| Crystal | Case | Theory | Remark | Result |
|---|---|---|---|---|
| aqueous equilibrium [Co(NO3)2(H2O)3] + NO3⁻ ⇌ [Co(NO3)3(H2O)3]⁻ | ligand, in any protonation state: nitrate | PBE0-D3(BJ)/SMD//B3LYP-D4 with no outer waters | the same calculation in ωB97M-V/SMD missed its lab check; the method's mean absolute error on like measurements is 10.0 log units | log10 of the complex formation constant at 25 °C -0.1 |
| C in place of Si at the coincident-lattice interface between the Si-terminated (111) face of CoSi$_2$ and the N-terminated (000$\bar{1}$) face of wurtzite AlN | solute on an Si site 3.0 Å from the interface, one per 1.10 nm², 9:13 cell match, 13.9° rotation, AlN strain 0.7% and 0.7% | r2SCAN | not checked against measurements; an idealized interface, with no sites tried inside the AlN; may depend strongly on the coverage | impurity segregation energy with respect to a substitutional lattice site in bulk CoSi$_2$ (negative if bound) -0.84 eV |